Simulation summary

ZnTe (zinc telluride) [No. 216], pure shear stress on the (111) plane in the [112̄] direction by GGA-PBEsol (remark: the same calculation in r2SCAN missed its lab check; another distortion may set in much earlier) -> ideal shear strength (ISS) taken as the first peak in true stress 3.17 GPa
Ru substituting for Al at the coincidence interface of Al-terminated θ-CuAl2(001) with Ti(0001), A = 1.08 nm² per solute, coincidence lattice of 3:15 surface meshes, azimuthal rotation 15°, Ti strained by 0.1% and -3.6% by r²SCAN (remark: this method missed its lab check; an idealized interface, with no sites tried inside the Ti; the partner has distorted; the host has moments that may be an artifact; the interface was relaxed in a higher electronic state; the conductor would break within itself first; the fracture surfaces are metastable) -> Rice-Wang strengthening energy per solute atom (positive = strengthening, negative = embrittling), solute remaining on the Ti surface 1.24 eV, ΔW_sep (solute on the Ti fracture surface) 0.18 J/m^2
Sn on Si's site near the interface of SiO2 on Si0.75Ge0.25(001) strained to Si, 1.1 Å into the amorphous SiO2 from interface 1, at a site bonded to 4 O, Fermi level at the VBM of Si0.75Ge0.25, against grey Sn and Si by r²SCAN (remark: one site in one model; not checked against measurements) -> defect formation energy in charge state 0 4.11 eV, defect formation energy in charge state -1 5.61 eV, defect formation energy in charge state -2 5.95 eV
interstitial-type Cu defect near the boundary of non-crystalline SiO₂ on non-crystalline InGaZnO₄, within amorphous InGaZnO₄, 0.2 Å off interface 2, attached to 4 O in charge state q = +3, to 2 O in charge state q = +1 by TASK (remark: one site in one model; not converged with the cell's size) -> +2/+1 CTL referenced to the VBM of amorphous InGaZnO₄ 1.31 eV
isolated W atom on Pt(111) precovered with 1/4 monolayer of S by r²SCAN+rVV10 (remark: it has partly or wholly broken a bond of the surface; the program warned about an electronic state; the added element's arrangement is assumed) -> nearest-neighbour distance to S at the saddle point for the most facile hop 2.13 Å, vertical distance above the clean surface's outermost atom at the saddle of the minimum-barrier hop 0.16 Å, Bader charge at the transition state of the lowest-barrier hop 1.55 e, unsigned Hirshfeld spin moment of the adatom in the transition state for the easiest hop 0.00 μB
rutile germanium oxide, Al substituting for Ge neighboring Al substituting for Ge, most favourable atomic arrangement for each defect charge by DD-r²SCAN (remark: the supercell may bias an open shell's anisotropy; not checked against measurements) -> lowest of the three principal elastic dipole components, charge -1, Fermi level pinned to the VBM (positive = lattice dilation) -3.8 eV, middle eigenvalue of the elastic dipole tensor, charge state -1, E_F at the valence band maximum (positive for lattice expansion) 0.1 eV, largest principal value of the elastic dipole tensor in charge state -1 with the Fermi level at the VBM (positive for lattice expansion) 5.4 eV
RuSi (ruthenium monosilicide) [No. 221], [111] tensile test under a steady hydrostatic tensile preload of 2 GPa, otherwise free to deform, stress and strain zeroed after preloading by r²SCAN -> enthalpy change ΔH at a tensile strain of 1% 0.7 meV/atom, enthalpy change ΔH at a tensile strain of 2.5% 4.7 meV/atom, enthalpy change ΔH at a tensile strain of 5% 18.6 meV/atom
amorphous Ga-Zn-O with Ga:Zn = 1:1, Ga atom (bonded to 4 O; 3.92 Å from the defect) at an O vacancy with one H 2.5 Å away (charge -1; as H on metal; the missing O was bonded to 1 Ga and 2 Zn; the metals nearest to the vacant site are Ga at 1.6 Å, Zn at 1.7 Å, Zn at 2.2 Å, Ga at 2.9 Å and Ga at 3.3 Å) by LAK on r²SCAN geometries (remark: such values missed their lab check; a learned potential made the glass; metals trap two of the electrons) -> C_Q(⁷¹Ga) -10.6 MHz
OH-covered a-SiO₂ with 4.1 OH sites per nm², reaction O-H* + O-La(OH)2* → (O)2La(OH)* + H2O (condensation; following O-H* + LaCp3 → O-La(C5H5)2* + CpH and then O-La(C5H5)2* + H2O → O-La(C5H5)(OH)* + CpH and then O-La(C5H5)(OH)* + H2O → O-La(OH)2* + CpH; the grafted La is bonded to two O and three OH of the surface), in-plane supercell area of 1.45 nm² by HSE06-D3(BJ)//r²SCAN+rVV10 (remark: not checked against measurements; one patch of a glass that a learned potential made; other bonds change too) -> energy required to desorb the gaseous product 0.91 eV
adsorbed SiCl on the (100) surface of rhodium, in-plane cell area 1.16 nm² by rev-vdW-DF2 (remark: lies above a mixture of thinner and denser layers in rev-vdW-DF2) -> Φ(θ = 3.4 nm⁻²) 5.74 eV, Bader net charge per adsorbed species (mean) at 3.4/nm² 0.63 e, Φ(θ = 5.2 nm⁻²) 5.76 eV, Bader net charge per adsorbed species (mean) at 5.2/nm² 0.64 e
the gas-phase protolysis IrH(PF3)4 + HCl → IrCl(PF3)4 + H2 by ωB97X-D3(BJ) -> distance between the Ir and H atoms of the reacting bond in the first reactant 1.63 Å, MBO(Ir–H) for the reacting bond in the first reactant 0.72, atomic charge of Ir in the first reactant from Hirshfeld population analysis -0.23 e, length of the hydrogen–chlorine bond that reacts in the second reactant 1.28 Å, MBO of the reacting H–Cl bond in reactant 2 0.99
B3 aluminum arsenide, Re substituting for Al, at the chemical-potential limit giving the lowest formation energy, Δμ(Re) = 0 eV, Δμ(Al) = -1.09 eV (elemental references) by r²SCAN with HSE06 band edges (remark: not checked against measurements) -> energy of formation for net charge +2 with the electron chemical potential at the VBM 1.69 eV, energy of formation for net charge +1 with the electron chemical potential at the VBM 2.05 eV, energy of formation for net charge 0 with the electron chemical potential at the VBM 2.89 eV, energy of formation for net charge -1 with the electron chemical potential at the VBM 4.92 eV, energy of formation for net charge -2 with the electron chemical potential at the VBM 7.59 eV, formation energy for E_F in the middle of the band gap 2.89 eV
Ir (iridium) [No. 225], Cu-O complex (substitutional Cu and off-center substitutional O on two Ir sites), 108-site cell, d_pair = 4.85 Å, site-to-site distance 4.72 Å, no host neighbors in common, CN(O–Ir) = 3 by r²SCAN (remark: this method missed its lab check on indium's pairs in Cu and Ag; may include binding to the vacancy beside O) -> binding energy (positive for attraction) 0.034 eV
Si(CH₃)₂(OC(CF₃)(CHC(CF₃)(O))) on Cu(111) by rev-vdW-DF2 -> minimum bond length from adsorbed-species silicon to surface copper 2.39 Å, minimum bond length from adsorbed-species carbon to surface copper 2.09 Å, minimum bond length from adsorbed-species oxygen to surface copper 2.11 Å, r(C–Si) within the adsorbate 1.88 Å, r(Si–O) within the adsorbate 1.69 Å, longest O–C bond in the adsorbed species 1.39 Å
amorphous In-Ga-O with In:Ga = 1:2, Ga atom (bonded to 5 O at 1.86 to 2.00 Å), defect-free, melt-quenched sample 3 by HSE06 on r²SCAN geometries (remark: such values missed their lab check; a learned potential made the glass) -> C_Q(⁷¹Ga) 10.9 MHz
HfZrO4 [Pc], N on O's site next to Sr on Hf's site, polar orthorhombic phase, Hf and Zr in alternate (001) planes, charge 0, spin 1/2, on the O site with 2 Hf and 1 Zr at a mean 2.11 Å, about C1 symmetry, nucleus: Sr with 7 O at 2.34 to 2.93 Å and 1 N at 2.70 Å, part of the defect, 2.7 Å from the atom with the most spin by HSE -> nuclear quadrupole coupling constant of ⁸⁷Sr 81.6 MHz, electric field gradient asymmetry parameter 0.85, spin density integrated over the atom's Voronoi cell 0.002 electrons, d-projected spin magnetization within the atom's PAW sphere 0.001 electrons